Computed values

Y4In2O9 (space group Cm) / WC (remark: doubtful: it includes the strain energy of another functional's geometry) / mixing enthalpy with respect to C2/m Y$_2$O$_3$ and C2/m In$_2$O$_3$: 30.55 meV atom⁻¹